crystal & space group & theory & result \\
\hline
CsRbPtP2 & Cmcm & r2SCAN+rVV10 & E_form -0.64 eV per atom \\
MgLi & Fd-3m, no. 227 & DFT-r2SCAN & avg. imaginary dielectric constant from band-to-band transitions (800–2500 nm) 29.8; average C_abs/V of a small sphere in water (λ = 700–1350 nm) 4.6 μm² per μm³; average C_abs/V of a small sphere in water (λ = 400–700 nm) 12.4 μm² per μm³ \\
InBiLi2S4 & P2/m, no. 10 & r2SCAN, of the electrons alone, at long wavelengths & index of refraction 2.724; optical anisotropy Δn 0.419 \\
HfTaB3 & Cmcm & DFT-PBEsol & cell volume per atom 11.6 Å3/atom \\
CuKO & I4/mmm, no. 139 & DFT-r2SCAN & CBM effective mass 0.65 m_e \\
AlCaGe & P-6m2, no. 187 & DFT-r2SCAN & theoretical Eg 0.00 eV \\
Ga2Se5 & P-1, no. 2 & DFT-HSE06 & theoretical Eg^dir 2.48 eV \\
Au2Mg2Ba3Te2 & R-3m, no. 166 & r2SCAN+rVV10 & cell volume per atom 34.4 Å3/atom \\
Sr4SiAs4 & I-42m & r2SCAN+rVV10 & theoretical EP at the smallest direct gap 0.84 eV; theoretical absorption onset relative to the band gap 0.21 eV \\
CrCo2O6 & C2/m, no. 12 & DFT-r2SCAN & cell volume per atom 9.3 Å3/atom \\
ZnAu2Ti & P4/mmm, no. 123 & DFT-r2SCAN & E_form -0.28 eV per atom \\
BiAuBr6 & C2/c & r2SCAN+D4 & D_calc 5.31 g/cm3; E_compound − E_competing phases 32 meV atom⁻¹ \\